Computed values

shorted metal-ferroelectric-metal structure of Pca2_1 Hf0.5Zr0.5O2(001) with Ti-terminated TiN(111) as top and bottom electrodes, 8 cation planes thick, ordered alloy, rock-salt TiN strained to fit the film, abrupt single-domain model, polarization counted from cubic fluorite, with Y in place of all the outermost cations and 1/2 O removed for each outermost cation at its top interface, polarized away from the top interface
functional: spin-polarized r2SCAN+rVV10 on geometries relaxed without spin
remark: the same calculation in HSE06 missed its lab check; the film became distorted at an interface
n-type SBH (polarization away from the interface): 1.84 eV
n-type Schottky barrier with polarisation pointing towards the interface: 0.37 eV
hole Schottky barrier height with polarization pointing away from the interface: 2.74 eV
hole barrier height for polarization directed toward the interface: 4.21 eV